Computed values

Al4 As1 Ga1 Sb4 in Imm2, (100)-oriented surface, slab thickness = 4.3 Å
functional: GGA-PBEsol
surface energy: 0.53 J/m2

In2 Sn5 in Immm, (100)-oriented surface, slab thickness = 6.7 Å
functional: HSE
remark: doubtful: it includes the strain energy of another functional's geometry
surface energy: 0.26 J/m2

Al1 Cs1 Te2 in I4/mcm, (100)-oriented surface, slab thickness = 13.5 Å
functional: PET-MAD-S 1.6 (machine-learned potential)
surface energy: 0.19 J/m2

CoCuAl in P21/m, (100) surface, 3.8 Å film
functional: GGA-PBEsol
surface energy: 1.95 J/m2